RPBE predicts that Mo_3/IrO2(110) (clean surface) (not reacted with the substrate) (remark: the same calculation in r2SCAN+rVV10 missed its lab check; may include a change of the surface itself; rests on an intact structure that is metastable against reacting with the surface; the thin slab distorts) has an E(heaped or upright) − E(flat-lying) of 2.42 eV.
RPBE predicts that a 3-atom Re cluster on bare TaC(100) (unreacted with the surface) (remark: the same calculation in r2SCAN+rVV10 missed its lab check) has an E(heaped or upright) − E(flat-lying) of 2.34 eV.